## wurtzite AlN, pair made of B replacing Al and an Al-site vacancy, charge -1, spin 1, about C1 symmetry, nucleus: Al with 4 N at 1.87 to 1.93 Å, 4.55 Å from the atom with the most spin
PBEsol on HSE06 geometries results
²⁷Al nuclear quadrupole coupling constant (NQCC): 5.94 MHz
spin-up minus spin-down electron count in the atom's Voronoi cell: -0.001 electrons